Crystal  Case  Theory  Remark  Result
CaCN₂(011̄2) (R3̄m)/CuInSe₂(103) (I4̄2d) junction  -  r²SCAN+rVV10 with HSE06 band edges  -  valence band offset (CaCN₂ relative to CuInSe₂) -1.72 eV; conduction band offset (CaCN₂ relative to CuInSe₂) 2.39 eV
Ti₂AlC(0001) (P6₃/mmc)/Si₂N₂O(110) (Cmc2₁) interface  -  r²SCAN+rVV10  -  minimum atom–atom distance between film and substrate 2.06 Å; interfacial dipole 0.76 eV
Al(111)–Pt₂Si(100) interface  -  r²SCAN+rVV10  -  interface distance d_int 1.91 Å
As substituting for Si at the Si(001)/SiO₂ interface (dimer-containing model)  areal density 1.69 × 10¹⁴ cm⁻²  HSE06  an idealized interface; this method failed its lab check  segregation energy from bulk Si -0.09 eV
largely disordered CaCd on a ZrO₂ substrate  -  r2SCAN  a learned potential made the glass  Φm of the separated electrode 2.887 eV; unrelaxed work of adhesion 2.992 J/m²
Pm-3m PdCu3(111) on R-3m LiRhO2(0001)  -  r²SCAN+rVV10 with HSE06 band edges  this method failed a lab check: a barrier's change between two metals on one substrate  φBn 2.22 eV; φBp 1.17 eV
Os₃Y on a HfO₂ substrate  -  r²SCAN with HSE06 band edges  a learned potential made the glass; doubtful  φBp 4.265 eV
Ia-3 Lu2O3(110) on P-3m1 La2O3(0001)  -  r²SCAN+rVV10 with HSE06 band edges  -  valence band offset (Lu₂O₃ relative to La₂O₃) 0.00 eV; conduction band offset (Lu₂O₃ relative to La₂O₃) 0.44 eV
Dy₂O₃(110) (Ia3̄)/SiGe(110) (F4̄3m) interface  -  r²SCAN+rVV10  -  work per unit area to separate the interface into two free surfaces 2.01 J/m²; minimum atom–atom distance between film and substrate 1.70 Å; interfacial dipole -3.19 eV
TiZrO₄/Ge insulator-semiconductor interface  -  dielectric-dependent PBE0  a learned potential made the glass; this method failed its lab check  computed Eg,ins 5.036 eV
P63/mmc Ti2AlN(0001) on Pnma Sb2S3(101)  -  r²SCAN+rVV10  -  minimum atom–atom distance between film and substrate 2.29 Å; interfacial dipole -0.63 eV
crystalline ScZrC₂ on a HfO₂ substrate, interfacial oxygen 2 nm⁻²  -  r²SCAN with HSE06 band edges  a learned potential made the glass; doubtful  φBp 4.536 eV
amorphous SiO₂/largely crystalline HfO₂ with a layer of In-Li oxide containing 50% In and 50% Li at a coverage of 3.6×10¹⁴ cations/cm²  -  r²SCAN with HSE06's opening  a learned potential made the glass; this method failed its lab check  computed energy gap of the slab 4.518 eV
La₂Pd₂O₅(100) (P4₂/m)/Sr₃SiO₅(100) (P4/ncc) interface  -  r²SCAN+rVV10  -  work per unit area to separate the interface into two free surfaces 1.66 J/m²; minimum atom–atom distance between film and substrate 2.27 Å; interfacial dipole 2.12 eV
Ti₂AlC/Ge(001) contact  -  r2SCAN  -  interfacial energy per unit area (γ_int) 0.02 J/m²
largely disordered HfPt on a HfSiO₄ substrate, interfacial oxygen 7 nm⁻²  -  r2SCAN  a learned potential made the glass  Φm of the separated electrode 4.287 eV
Ni₃Al/β-Ga₂O₃(001) contact  -  r²SCAN with HSE06 band edges  this method failed its lab check  φBn 0.13 eV; φBp 4.05 eV
Ti₀.₆Be₀.₄O₁.₁₆N₀.₂₉/4H-SiC insulator-semiconductor interface  -  r²SCAN with hybrid band edges  a learned potential made the glass; this method failed a lab check: barrier for electrons  conduction band offset (Ti₀.₆Be₀.₄O₁.₁₆N₀.₂₉ relative to 4H-SiC) -0.833 eV
β-(Al₀.₃₇₅Ga₀.₆₂₅)₂O₃/β-(Al₀.₂₅Ga₀.₇₅)₂O₃ heterojunction on a (001) β-Ga₂O₃ substrate  -  a dielectric-dependent hybrid+SOC  this method failed a lab check: barrier for holes  valence band offset (β-(Al0.375Ga0.625)2O3 relative to β-(Al0.25Ga0.75)2O3) -0.094 eV
AgLaOS(001) (P4/nmm)/Ca₂Si(001) (Pnma) junction  -  r²SCAN+rVV10 with HSE06 band edges  -  valence band offset (AgLaOS relative to Ca₂Si) -1.43 eV; conduction band offset (AgLaOS relative to Ca₂Si) 0.29 eV
Ti₃C₂Cl₂/1L GaTe contact  -  r²SCAN+rVV10  -  rigid work of separation 0.216 J/m²; vertical distance between the monolayer and the surface 3.616 Å; contact work function 4.532 eV; vacuum level with the sheet relative to that without it 0.051 eV
Cl as an interstitial at the interface of C49-TiSi2(010) on Si0.5Ge0.5(001)  1.62×10¹⁴ per cm²  HSE06  a lone dopant may differ; an idealized interface; the same calculation in r2SCAN failed its lab check  barrier height for electrons (ΦB,n) 0.73 eV; Schottky barrier height for holes 0.20 eV
Mg₂La/AlN(101̄0) contact  -  r2SCAN  -  interfacial energy per unit area (γ_int) 1.44 J/m²
ZrMo2 on AlGaN2(000-1)  -  r2SCAN  -  interfacial energy per unit area (γ_int) -0.07 J/m²
NiSi(101)/Si(111) contact with In dopant atoms on interfacial Si sites  areal density 1.95 × 10¹⁴ cm⁻²  r2SCAN  an idealized interface; this method failed its lab check  relative energy ΔE at the substitutional Si site in the third atomic layer of NiSi (main interface site taken as zero) 0.34 eV; E(Si site, bulk NiSi) − E(main interface site) 1.07 eV
Zr₂InN(0001) (P6₃/mmc)/SrWO₄(101) (I4₁/a) interface  -  r²SCAN+rVV10  -  minimum atom–atom distance between film and substrate 2.09 Å; interfacial dipole 2.36 eV
In₀.₈₁₂₅Ga₀.₁₈₇₅As₀.₆₈₇₅Sb₀.₃₁₂₅/In₀.₇₅Al₀.₂₅P₀.₇₅Sb₀.₂₅ heterojunction on a (001) In₀.₆₈₇₅Al₀.₃₁₂₅As substrate  -  HSE06+SOC  -  conduction band offset (In₀.₇₅Al₀.₂₅P₀.₇₅Sb₀.₂₅ relative to In₀.₈₁₂₅Ga₀.₁₈₇₅As₀.₆₈₇₅Sb₀.₃₁₂₅) 0.565 eV; valence band offset (In₀.₈₁₂₅Ga₀.₁₈₇₅As₀.₆₈₇₅Sb₀.₃₁₂₅ relative to In₀.₇₅Al₀.₂₅P₀.₇₅Sb₀.₂₅) 0.513 eV; computed energy gap of In₀.₈₁₂₅Ga₀.₁₈₇₅As₀.₆₈₇₅Sb₀.₃₁₂₅ 0.108 eV; computed energy gap of In₀.₇₅Al₀.₂₅P₀.₇₅Sb₀.₂₅ 1.186 eV
film of CoSi₂(111) (Fm3̄m) on Cu₂CdSnTe₄(001) (I4̄2m)  -  r²SCAN+rVV10 with HSE06 band edges  this method failed a lab check: a barrier's change between two metals on one substrate  φBn 0.41 eV; φBp 0.11 eV
Y₅Sn₃/InAs(001) contact  -  r²SCAN with HSE06 band edges  this method failed its lab check  φBn -0.49 eV; φBp 0.74 eV
AgCoO₂(0001) (P6₃/mmc)/ScAl₃N₄(010) (Cm) [wurtzite (11-20)] interface  -  r²SCAN+rVV10  -  work per unit area to separate the interface into two free surfaces 2.05 J/m²; minimum atom–atom distance between film and substrate 2.06 Å; interfacial dipole 1.26 eV
Cr(110)–LaPO₄(001) interface  -  r²SCAN+rVV10  this method failed a lab check: a work of adhesion's change between two substrates  reversible work per unit area to separate the interface into two free surfaces 1.25 J/m²; effective work of adhesion min(W_sep, 2γ_metal) 1.25 J/m²; θc 127 degrees
TlAsS₂(001) (P2₁/c)/MoS₂(0001) (R3m) junction  -  r²SCAN+rVV10 with HSE06 band edges  -  valence band offset (TlAsS₂ relative to MoS₂) 0.23 eV; conduction band offset (TlAsS₂ relative to MoS₂) 0.97 eV